vacancy-ordered double perovskite Rb2TeBr6 in Fm-3m, no. 225 was studied in r²SCAN, where its hole mass (harmonic mean over directions) equals 1.565 m_e.
Within r²SCAN, Mg2Zn3S4Se in I-4m2 is found to have a hole mass (harmonic mean over directions) of 0.533 m_e.